Simulation summary

At the MACE-MPA-0 (machine-learned potential) level, Sn3SSe2 (No. 164) shows a formation energy per atom of -0.42 eV atom⁻¹.
According to PET-MAD-S 1.6 (machine-learned potential), MgAl intermetallic (No. 123) has a polycrystalline shear modulus in the Voigt-Reuss-Hill approximation of 36.39 GPa, a Young's modulus (Voigt–Reuss–Hill average) of 89.66 GPa, an elastic stiffness coefficient c11 of 108.9 GPa, an elastic stiffness coefficient c12 of 26.72 GPa, an elastic stiffness coefficient c13 of 31.23 GPa and an elastic stiffness coefficient c33 of 105.3 GPa.
At the LDA (VWN) level, cubic CsGeBr3 shows an electron band mass of 0.12 mₑ.
According to rev-vdW-DF2, TlGaSb2 (P4/mmm) (remark: doubtful: the k-mesh, or the interpolation on it, may be too coarse) has a mean density of states in a window of roughly ±0.2 eV centred on EF of 0.410 states/eV per atom and a mean Fermi speed of 7.215 10⁵ m/s.
At the DFT-PBEsol level, a 2D sheet of Zn2PBr shows a lattice parameter a of 3.958 Å, a mean nearest-neighbour distance of 2.350 Å and a geometric thickness (center to center of the outermost atoms) of 3.579 Å.
At the DFT (LDA) level, alpha-GeTe (at 1.5 GPa) shows a lowest q = 0 optical phonon frequency ν_opt (minus sign if imaginary) of 83.85 cm-1.
At the DFT (LDA) level, MnCu3 intermetallic (No. 221) (remark: not the ground state) shows a theoretical bandgap of 0.00 eV.
At the DFT-PBE level, body-centered cubic Au shows a lattice parameter a of 3.320 Å and an avg. NN distance at the Au site (8 neighbors) of 2.875 Å.
At the MACE-MPA-0 (machine-learned potential) level, Co2NiCu (Pmm2) (-1.2% biaxial strain in the (001) plane) shows a mean atomic volume of 11.0 Å^3/atom.
According to DFT (LDA), TiMo2TaTe8 (titanium molybdenum tantalum telluride) (No. 25) (remark: doubtful: it includes the strain energy of another functional's geometry) has a formation energy per atom of -0.36 eV atom⁻¹.
According to WC, AcH2 (actinium hydride) (No. 225) (-2.25% uniaxial strain along [111], other dimensions held) has a mean density of states in a window of roughly ±0.2 eV centred on EF of 0.305 states/eV per atom and a mean Fermi speed of 5.636 10⁵ m/s.
According to PET-OMat-S+D3(BJ) (machine-learned potential), SnZrS3Se (No. 156) (+0.75% uniaxial strain along [1-100]) has a strain energy of 0.449 meV per atom and a uniaxial tensile stress (negative in compression) of 0.842 GPa.
According to PET-OMAD-S (machine-learned potential), Ge5Si11 (No. 6) (-1% biaxial strain in the (010) plane) has a mean atomic volume of 20.5 Å^3/atom.
At the MACE-MPA-0 (machine-learned potential) level, ZrSiC2 (No. 186) (-0.75% uniaxial strain along [0001]) shows a strain energy of 0.459 meV per atom and a uniaxial tensile stress (negative in compression) of -1.479 GPa.
At the PBE0 level, SnSiO4 (No. 5) (on the lattice of GeSiO4) shows a theoretical bandgap of 5.08 eV.
According to PW91, Ag3Cu2In intermetallic (No. 187) (+1.5% biaxial strain in the (0001) plane) (remark: doubtful) has a mean density of states in a window of roughly ±0.2 eV centred on EF of 0.258 states/eV per atom and a strain energy of 3.944 meV per atom.